Simulation summary

Bi2SrO6 in No. 162 / r2SCAN / LTC in the direction of easiest heat flow at 300 K from the phonon Boltzmann equation at the r2SCAN level: 6.83 W m-1 K-1
HfSeS in P21/m, temperature: 300 / r2SCAN+rVV10 / LTC in the direction of easiest heat flow at 300 K from the phonon Boltzmann equation at the r2SCAN level: 13.29 W m-1 K-1 / lattice contribution to the thermal conductivity at 300 K (directional average, single isotope per element, r2SCAN + BTE): 9.28 W m-1 K-1 / four-phonon contribution to the total scattering rate of heat-carrying phonons at 300 K (BTE, r2SCAN): 7.6 % / MFP below which phonons contribute 50% of κ_lat at 300 K (r²SCAN, BTE): 66.1 nm / κ_lat along the a axis at 300 K from the phonon Boltzmann equation in r2SCAN: 12.38 W m-1 K-1 / lattice contribution to the thermal conductivity along b at 300 K (Boltzmann transport, r2SCAN meta-GGA): 13.29 W m-1 K-1
Mg(OH)F in Pnma / r2SCAN / LTC in the direction of easiest heat flow at 300 K from the phonon Boltzmann equation at the r2SCAN level: 14.85 W m-1 K-1
HgYCsSe3 in No. 63 / r2SCAN / LTC in the direction of easiest heat flow at 300 K from the phonon Boltzmann equation at the r2SCAN level: 1.29 W m-1 K-1
half-Heusler SnPtTi in No. 216 / r2SCAN+rVV10 / LTC in the direction of easiest heat flow at 300 K from the phonon Boltzmann equation at the r2SCAN level: 19.88 W m-1 K-1
Cd2MgS3 in No. 36 / r2SCAN+rVV10 / LTC in the direction of easiest heat flow at 300 K from the phonon Boltzmann equation at the r2SCAN level: 6.94 W m-1 K-1 / relative increase in κ_ph at T = 300 K with all elements monoisotopic (r²SCAN including dispersion forces): 2.26 %
Mn4CdSe8 in No. 216, temperature: 300 / r2SCAN (remark: without scattering by electrons or spins; metallic, and in good metals electrons carry most of the heat; the lattice part leaves out scattering by electrons, so may be too high) / LTC in the direction of easiest heat flow at 300 K from the phonon Boltzmann equation at the r2SCAN level: 2.63 W m-1 K-1 / lattice contribution to the thermal conductivity at 300 K (directional average, single isotope per element, r2SCAN + BTE): 2.65 W m-1 K-1 / κ_lat along the a axis at 300 K from the phonon Boltzmann equation in r2SCAN: 2.63 W m-1 K-1 / lattice contribution to the thermal conductivity along b at 300 K (Boltzmann transport, r2SCAN meta-GGA): 2.63 W m-1 K-1 / lattice contribution to the c-axis thermal conductivity at 300 K from Boltzmann transport theory at the r2SCAN level: 2.63 W m-1 K-1
InZn2AgTe4 in No. 121 / r2SCAN / LTC in the direction of easiest heat flow at 300 K from the phonon Boltzmann equation at the r2SCAN level: 3.87 W m-1 K-1